Calculations on Ba2ZnSi2O7 [C2/c] with derived from the RPA on the volume (on r2SCAN's orbitals) yield a mass density ρ within the random phase approximation (RPA) of 4.71 g/cc. As measured, Ba2ZnSi2O7 (C2/c) has a density of 4.75 g/cm³ (Eu-doped). With r2SCAN meta-GGA, we obtain for TaAlB [Cmcm] a magnetic moment per atom of 0.00 μ_B/atom. With r2SCAN+DMFT at 600 K with a fixed double counting, we obtain for Ti₄ZnGa₅ [P4/m] a minimum of the magnetic-ion character at the VBM and at the CBM (DMFT, 0 if gapless or if the gap is set by a wide band) of 0.00 %. With r2SCAN meta-GGA, we obtain for Al2CS [I-42d] a modulus of rigidity (G) of 75 GPa and a Young's modulus E of 186 GPa. With r2SCAN meta-GGA, we obtain for CrB-type YGe a ρ of 5.89 g/cc, a ΔE vs. competing phases of -34 meV/atom and a DOS at the Fermi level of 0.44 per eV per atom. With r2SCAN meta-GGA, we obtain for Mn₃Fe₃Ga₂ [P-4m2] an average volume per atom of 13.1 Å³ per atom. Calculations on V₃Si₂O₈ [Cmce] with the RPA on the spins' coupling (on r2SCAN+U's orbitals) yield a FM stabilisation energy in the random-phase approximation (RPA) of -110 meV per magnetic atom. Calculations on Zr₂FeCo₃(20-25) [R-3m] with r2SCAN meta-GGA yield a surface formation energy of 2.30 J/m^2. With r2SCAN meta-GGA, we obtain for Fe3Pd5 [Cmmm] a ρ of 10.32 g/cc, a ΔE vs. competing phases of 19 meV/atom, an atomisation energy per atom of 4.45 eV/atom and a DOS at the Fermi level of 0.61 per eV per atom. With r2SCAN meta-GGA, we obtain for BaS₃(101) [P-42₁m] an ionization potential (IP) of 4.58 eV. With r2SCAN meta-GGA, we obtain for alpha-Ca₂SiO₄ [P-3m1] a ρ of 2.93 g/cc, a ΔE vs. competing phases of 103 meV/atom and an atomisation energy per atom of 6.11 eV/atom. Experimentally, Ca2SiO4 (P-3m1) has a density of 2.96 g/cm³ (α, 1773 K, X-ray powder diffraction). With r2SCAN+rVV10, we obtain for Cu2C3N6H6Br2 [P21/m] a ΔHf of -0.26 eV/atom.